Simulation summary

DFT-r2SCAN run on CsCl-type VFe finished: imaginary part of the interband dielectric function at 3 eV = 24, imaginary part of the interband dielectric function at 5 eV = 9.9
DFT-r2SCAN run on Sr3LaAl8 [R3m] finished: unscreened plasma frequency = 4.02 eV, root-mean-square Fermi velocity = 6.00 ×10⁵ m/s, ρ0λ product = 18.9 ×10⁻¹⁶ Ω m², ωp,min = 3.66 eV, highest plasma frequency ωp in any direction = 4.19 eV, ρλ product along the best axis = 17.4 ×10⁻¹⁶ Ω m²